Computed values

1. BaCo2N2 (space group I4/mcm), (101) surface, 7.5 Å film: HISS+SOC computed bandgap energy 0.00 eV
2. BaMg2P2O8 (space group P-3): DD-RSH-CAM computed bandgap energy 9.53 eV
3. Ti3Te, slab model of the (111) surface, ca. 7 Å thick: HSE06 computed bandgap energy 0.00 eV
4. TiTaCo2Al4 (space group P4mm): OFR2 computed bandgap energy 0.00 eV